DFT results

r2SCAN+rVV10 predicts that AuSeO3 (#2) has a mh* (5° from b) of 1.3 m₀, a mh at 5° to the (100) plane normal of 3.4 m₀ and a hole effective mass at 9° from the normal to the ab plane of 7.9 m₀.
r2SCAN gives Ba3MgIr2O9 (#164) a heat of formation of -2.14 eV atom⁻¹.